We ran PBEsol at r2SCAN's lattice on a complex of a C-on-Si substitution and a S-on-O substitution (C_Si–S_O) in low quartz (SiO2) (C1 geometry, q = +1) and found that its mean distance from C to 3 O neighbours (for the defect's C) is 1.297 Å.